With B3LYP-D4/C-PCM, we obtain for the second transition state in the aqueous cleavage of the Si-C bond of Si(OH)F2-CH3 (a cluster model of a low-k organosilicate) by water (helped by NH3) (3 further explicit waters, etchant at 1 mol/L, associative path; at this point: Si-C breaks and H transfer) an interatomic distance r(Si-C) for the bond to the departing group of 2.106 angstrom and an imaginary frequency magnitude of 978 cm-1.

With ωB97X-D3(BJ), we obtain for the reactant complex of the gas-phase protolysis Si(CH3)2(N(CH3)2)(OH) + H2O → Si(CH3)(N(CH3)2)(OH)2 + CH4 (singlet spin state) a scissile Si–C bond distance of 1.86 angstrom, a Mayer bond order (MBO) of the Si–C bond cleaved during the reaction of 1.15, a scissile H–O bond distance of 0.99 angstrom, a Mayer bond order (MBO) of the H–O bond cleaved during the reaction of 0.97, a silicon–oxygen distance for the bond that the reaction forms of 3.26 angstrom and a Mayer bond order of the new Si–O bond made by the reaction of 0.02.

With B3LYP-D4/C-PCM, we obtain for the second intermediate in the aqueous oxidation of the Si-C bond of SiF3-CH2SiH3 (a cluster model of SiC or SiCO) by H2O2 with F⁻ (3 further explicit waters, etchant at 1 mol/L, its parts already together, multistep oxidation; at this point: adduct) an interatomic distance r(Si-C) for the bond to the departing group of 1.923 angstrom, a Si-O bond length (entering group) of 1.849 angstrom and a ∠(new ligand–central atom–leaving group) of 87 deg.